We ran rVV10 on C7H4Cl2O [P21] (at 2 GPa) and found that its lowest zone-centre optic mode frequency (negative when imaginary) is 27.57 cm-1. We ran SevenNet-l3i5 (machine-learned potential) on CaPt3Si2 [P6/mmm] and found that its lowest zone-centre optic mode frequency (negative when imaginary) is -42.41 cm-1. When HgAuY4 [P4/mmm] is calculated with MACE-MPA-0 (machine-learned potential), the lowest zone-centre optic mode frequency (negative when imaginary) is 40.79 cm-1. When CBrN [P4/nmm] is calculated with rVV10, the lowest zone-centre optic mode frequency (negative when imaginary) is 60.01 cm-1. When Zr3HfSb2P2 [P3m1] is calculated with DFT (PBEsol), the lowest zone-centre optic mode frequency (negative when imaginary) is 89.36 cm-1. We ran SevenNet-0 (machine-learned potential) on Hg2Be3Se5 [R3m] and found that its lowest zone-centre optic mode frequency (negative when imaginary) is 15.91 cm-1. We ran MACE-MPA-0 (machine-learned potential) on Ge5Si10C [P3m1] and found that its lowest zone-centre optic mode frequency (negative when imaginary) is 38.20 cm-1. When In4S4TeSe [Cm] is calculated with PET-MAD-S 1.6+D3(BJ) (machine-learned potential), the lowest zone-centre optic mode frequency (negative when imaginary) is 20.10 cm-1. We ran SevenNet-l3i5 (machine-learned potential) on MoTa4Si3 [I4/mcm] and found that its lowest zone-centre optic mode frequency (negative when imaginary) is 71.68 cm-1. We ran MACE-MPA-0 (machine-learned potential) on CrGeO4 [P-421m] and found that its lowest zone-centre optic mode frequency (negative when imaginary) is 140.2 cm-1. When CuGaOTe [P4/nmm] is calculated with SevenNet-l3i5 (machine-learned potential), the lowest zone-centre optic mode frequency (negative when imaginary) is -48.04 cm-1. We ran MACE-MPA-0 (machine-learned potential) on Cr3Ir7 [C2/m] and found that its lowest zone-centre optic mode frequency (negative when imaginary) is 98.74 cm-1. When Xe [P63/mmc] (at 4.5 GPa) is calculated with rVV10, the lowest zone-centre optic mode frequency (negative when imaginary) is 45.46 cm-1. When FeMn3Co4 [Im-3m] is calculated with DFT (PBEsol), the lowest zone-centre optic mode frequency (negative when imaginary) is 180.1 cm-1. When AgCuPd8 [P4/m] is calculated with EAM (force field), the lowest zone-centre optic mode frequency (negative when imaginary) is 98.41 cm-1. When C19H15NO6S4 [P-1] (at 0.5 GPa) is calculated with MACE-MPA-0+D3(BJ) (machine-learned potential), the lowest zone-centre optic mode frequency (negative when imaginary) is 35.45 cm-1.